Computed values

## amorphous oxide of Ga and Zn in the atomic ratio 5:1, Ga atom (neighbours O at 1.94, 1.94, 1.97 and 2.11 Å; H at 1.55 Å; nearest metal Ga at 2.88 Å; 1.55 Å from the defect) at interstitial H (charge -1; as H on metal; nearest metals Ga at 1.6 Å, Ga at 2.4 Å, Ga at 2.9 Å, Ga at 3.0 Å and Zn at 3.1 Å)
r²SCAN ΔSCF results
remark: not checked against measurements; a learned potential made the glass; usually not the lowest form at this charge; without the cell's charged background, about 0.2 eV higher per unit of positive charge
core-level Ga 2p binding-energy shift (relative to its element's mean in the defect-free film): -0.28 eV

## diamond cubic elemental silicon, interstitial Nb atom (Nb_i), spin magnetic moments of 1 and 0 μB in charge states 0 and -1, respectively
DFT-r2SCAN results
mass-weighted displacement ΔQ between the charge states (0/-1): 0.89 amu^½ Å
largest displacement of an atom between the charge states (0/-1): 0.06 Å